Computed values

With ωB97M-V with measured sublimation enthalpies, we obtain for the overall ALD reaction Mo(PF<sub>3</sub>)<sub>6</sub>(g) + 12 NH<sub>3</sub>(g) → Mo(s) + 6 N<sub>2</sub>(g) + 6 PH<sub>3</sub>(g) + 18 HF(g) (remark: this method missed its lab check) a 298 K reaction enthalpy of 18.30 eV.
With ωB97M(2) with measured sublimation enthalpies, we obtain for the reaction Ru(C6H6)(chd)(g) + 24 H2O(g) → Ru(s) + 12 CO2(g) + 31 H2(g) (chd: 1,3-cyclohexadiene) (remark: the same calculation in ωB97M-V missed its lab check) a 298 K reaction enthalpy of 8.80 eV.